When an orthorhombic PtAuSn₈(010) slab in C222 (17.6 Å thick film) is calculated with r2SCAN meta-GGA (remark: doubtful), the density of states within about 0.2 eV of the Fermi level is 0.435 states/eV per atom.